When Co7Ge4 [Cmcm] is calculated with r2SCAN, the volume is 12 Å³ per atom.
When yttrium osmium germanide (Y₅Os₄Ge₁₀) [P4/mbm, No. 127] is calculated with r2SCAN, the density is 8.75 g/cm³, the energy above competing phases is 6 meV/atom, the cohesive energy is 5.43 eV/atom and the states at Fermi level is 0.53 per eV per atom.
We ran r2SCAN+rVV10 on Bi₃SeS₃ [P2₁/m, No. 11] and found that its shear modulus is 15 GPa and its Young's modulus is 40 GPa.
When WRe2Rh3 [P2/c] is calculated with r2SCAN, from the Fermi surface, the mean plasma frequency is 5.45 eV.
When In₂SiF₆ [Fm3̄m, No. 225] is calculated with derived from HSE06, and from the study of self-trapping (r2SCAN+rVV10, with the carrier's self-interaction removed), with any spin-orbit correction, the computed band gap, with any spin-orbit shift, less the depth of the self-trapped hole's level is 0.70 eV.
When a (022̄1)-oriented surface of Zr-W-Mo-Re compound Zr₄W₃Mo₃Re₂ [R3̄m, No. 166] is calculated with r2SCAN, the surface energy is 3.1 J/m².
We ran r2SCAN+U on Cu4O3 [I41/amd] and found that its shear modulus is 21 GPa and its Young's modulus is 61 GPa.
We ran r2SCAN+rVV10 on IrSiTe₃ [P3̄1m, No. 162] and found that its bulk modulus is 35 GPa.
We ran PBEsol on a (110)-oriented surface of titanium tantalum molybdenum phosphide (TiTa₆MoP₈) [Cmm2, No. 35] and found that its surface energy is 2.5 J/m².
When half-Heusler hafnium nickel tin [F4̄3m, No. 216] is calculated with r2SCAN, the shear modulus is 86 GPa and the Young's modulus is 215 GPa. Experiment gives HfNiSn (F-43m) a shear modulus of 65.9 GPa (half-Heusler, isotropic polycrystal, printed as c44, RUS) and a Young's modulus of 161.1 GPa (half-Heusler, polycrystal, RUS).
We ran r2SCAN+rVV10 on Be₃TeSe₂ [Cc, No. 9] and found that its net moment is 0.0 μB per atom.
When nickel aluminum fluoride (NiAlF₇) [P2₁/c, No. 14] is calculated with r2SCAN, the net moment is 0.0 μB per atom.
When a neutral N vacancy in Sc7Zr2N6 [P-31m] is calculated with r2SCAN+rVV10, the change of the net moment by a vacancy is 0.76 μB.
When TaS [R-3m] is calculated with r2SCAN+rVV10, the energy of formation is -0.9 eV per atom.
We ran r2SCAN+U on a (0001)-oriented surface of NiAl₂SiO₆ [R3, No. 146] (remark: may be polar) and found that its surface energy is 2.0 J/m².
We ran PBEsol on scandium hafnium carbide (Sc₆Hf₂₁C₂₅) [R3̄m, No. 166] and found that its volume is 13 Å³ per atom.